{"compound": "Sr3Pt4Ge2 (strontium platinum germanide)", "space_group": "C2/m, no. 12", "system": "La_Sr defect (12-fold site), 1 in 9", "method": "r2SCAN", "ΔE_sub [eV]": -0.7}
{"compound": "Sc2V2O7 (scandium vanadium oxide)", "space_group": "C2/m, no. 12", "system": "Mn_Sc defect, 1 in 6", "method": "PBEsol", "ΔE_sub [eV]": 4.9}
{"compound": "Sc-Co-Sn compound Sc3Co8Sn", "space_group": "P3m1, no. 156", "system": "Ru_Co defect (site 1 of 4), 1 in 24", "method": "N12", "remark": "doubtful: it includes the strain energy of another functional's geometry", "ΔE_sub [eV]": 0.0}
{"compound": "Ti-Ag compound Ti2Ag", "space_group": "I4/mmm, no. 139", "system": "Re_Ti defect, 1 in 18", "method": "HSE06", "ΔE_sub [eV]": 1.1}
{"compound": "Y7Ga3N2 (yttrium gallium nitride)", "space_group": "P2/m, no. 10", "system": "Hg_Ga defect (12-fold site), 1 in 6", "method": "PET-MAD-S 1.6 (machine-learned potential)", "ΔE_sub [eV]": 0.2}
{"compound": "TaIrSi (tantalum iridium silicide)", "space_group": "P2_1/m, no. 11", "system": "Bi_Si defect (next to 5 Ir and 4 Ta), 1 in 12", "method": "LDA", "remark": "doubtful: it includes the strain energy of another functional's geometry", "ΔE_sub [eV]": 5.0}
{"compound": "SrMg2H6", "space_group": "P4/mmm", "system": "Au substituting for Mg, 1 in 8", "method": "HSE06", "remark": "doubtful: it includes the strain energy of another functional's geometry", "ΔE_sub [eV]": 2.9}
{"compound": "InGa2As2Sb", "space_group": "I-4m2, no. 119", "system": "Mg_Ga defect, 1 in 10", "method": "TM", "remark": "doubtful: it includes the strain energy of another functional's geometry", "ΔE_sub [eV]": 0.1}